Calculated properties

Within r2SCAN meta-GGA, tetragonal CoPtPdNi (I-4m2, no. 119) (remark: doubtful: the cell isn't fully relaxed) is found to have a ΔH_f of -0.05 eV per atom.
Within DFT-LDA, monoclinic Mg₃Se₂Te (Cc, no. 9) (remark: doubtful: it includes the strain energy of another functional's geometry) is found to have a ΔH_f of -1.09 eV per atom.
monoclinic Ga₃PAs₂ (Cc, no. 9) was studied in MACE-MPA-0 (machine-learned potential), where its ΔH_f equals -0.38 eV per atom.
Within MACE-MPA-0+D3(BJ) (machine-learned potential), a sheet of In4Se3S (Pm) (1 layer) is found to have a ΔH_f of -0.46 eV per atom.
Within DFT-LDA, rhombohedral Co₂PdNi₄ (R-3m, no. 166) (remark: doubtful: it includes the strain energy of another functional's geometry) is found to have a ΔH_f of 0.10 eV per atom.
Within DFT (PBEsol), HfZrTi2Te6 (Pm) is found to have a ΔH_f of -0.81 eV per atom.
Within r2SCAN meta-GGA, rhombohedral Pt₆Al₃In₅Si (R3, no. 146) is found to have a ΔH_f of -0.67 eV per atom.
cubic Li₂MgIn (Fm-3m, no. 225) was studied in rMS-RPBEl (remark: doubtful: it includes the strain energy of another functional's geometry), where its ΔH_f equals -0.24 eV per atom.
SnSi (P63/mmc) was studied in DFT (PBEsol), where its ΔH_f equals 0.10 eV per atom.
Within DFT (PBEsol), Au2Rh2Ge2Se5S3 (Cm) is found to have a ΔH_f of -0.33 eV per atom.
trigonal Hf₂TaC₂N (P3m1, no. 156) was studied in HSE06 hybrid DFT (remark: doubtful: it includes the strain energy of another functional's geometry), where its ΔH_f equals -1.16 eV per atom.
Cs3K2NaAs2 (C2/m) was studied in DFT (PBEsol), where its ΔH_f equals -0.22 eV per atom.
Within r2SCAN meta-GGA, rhombohedral CuSiAsS (R3m, no. 160) is found to have a ΔH_f of -0.37 eV per atom.
orthorhombic Rb₂PdP₂ (Cmcm, no. 63) was studied in r2SCAN meta-GGA, where its ΔH_f equals -0.64 eV per atom.
Within r²SCAN+rVV10, monoclinic Y₃Te₂S₂ (C2/m, no. 12) is found to have a ΔH_f of -2.07 eV per atom.
Within r2SCAN meta-GGA, orthorhombic Sc₅As₄S (Immm, no. 71) is found to have a ΔH_f of -1.74 eV per atom.
Within r2SCAN meta-GGA, SrCa2Zn5Ga4 (C2) is found to have a ΔH_f of -0.36 eV per atom.
Within DFT (PBEsol), Ni3Te2Se4 (C2/m) is found to have a ΔH_f of -0.30 eV per atom.
Cd4Zn4S3Se5 (P3m1) was studied in WC (remark: doubtful: it includes the strain energy of another functional's geometry), where its ΔH_f equals -0.61 eV per atom.
monoclinic La₃In₂Ga₂ (C2/m, no. 12) was studied in optPBE-vdW (remark: doubtful: it includes the strain energy of another functional's geometry), where its ΔH_f equals -0.56 eV per atom.
Within vdW-DF3-opt1, a free-standing 2D crystal of monoclinic ordered Hf₀.₆Zr₀.₄Se₂ (C2/m, no. 12) (1 layer) (remark: doubtful: it includes the strain energy of another functional's geometry) is found to have a ΔH_f of -1.29 eV per atom.
Within r2SCAN meta-GGA, BeCdSn2As4 (I-42m) is found to have a ΔH_f of -0.22 eV per atom.
Ag4AlGa3Te8 (P1) was studied in PET-OMat-S (machine-learned potential), where its ΔH_f equals -0.26 eV per atom.
SrIn5 (P6/mmm) was studied in PET-OMAD-S (machine-learned potential), where its ΔH_f equals -0.25 eV per atom.
monoclinic ordered La₂Ru₂Al₀.₅Ga₀.₅ (C2, no. 5) was studied in MACE-MPA-0 (machine-learned potential), where its ΔH_f equals -0.43 eV per atom.
Within DFT-LDA, Gd2S3-type Sc2O3 (Pnma) (remark: doubtful: it includes the strain energy of another functional's geometry) is found to have a ΔH_f of -3.83 eV per atom. Measurements on Sc2O3 (cubic, Ia-3) find a formation enthalpy of -1908 kJ/mol (298 K).
Within PET-OMAD-S (machine-learned potential), Sc2W2C3 (C2/m) is found to have a ΔH_f of -0.49 eV per atom.
Within DFT (PBEsol), Pd2Se3 (Pbcn) is found to have a ΔH_f of -0.31 eV per atom.
Within DFT (PBEsol), orthorhombic MgCd₅Y₃Ag₃ (Imm2, no. 44) is found to have a ΔH_f of -0.31 eV per atom.
Within OFR2, tetragonal TaWAu (P4/nmm, no. 129) (remark: doubtful: it includes the strain energy of another functional's geometry) is found to have a ΔH_f of -0.04 eV per atom.
Within rev-vdW-DF2, monoclinic ordered Cd₀.₅Hg₀.₅Se (Cm, no. 8) (remark: doubtful: it includes the strain energy of another functional's geometry) is found to have a ΔH_f of -0.35 eV per atom.
Within DFT (PBEsol), tetragonal BaAg₂Bi₂ (P4/nmm, no. 129) is found to have a ΔH_f of -0.43 eV per atom.